DFT results

TlMn7O12 (Im-3, cubic) | DFT-r2SCAN | maximum local spin moment 3.850 μB
CsLaV2O7 (P4/mmm) | PBE+U | maximum local spin moment 0.000 μB